Calculated properties

single layer SnGeSe2 of SnS type (upper: Ge and Se, lower: Sn and Se), relaxed from a polar start | HSE06 on r²SCAN+rVV10 geometries (remark: not checked against measurements) | 2D in-plane polarisation: 406 pC/m | electric potential of the vacuum above relative to the vacuum below: -0.404 V | cation effective charge over the full polar displacement: 4.6 e
SnS-structured monolayer SiS, relaxed from a polar start | DFT (r2SCAN) (remark: not checked against measurements; the polarization's branch is taken from another method; another form is lower than the polar one) | 2D in-plane polarisation: 648 pC/m | cation effective charge over the full polar displacement: 3.7 e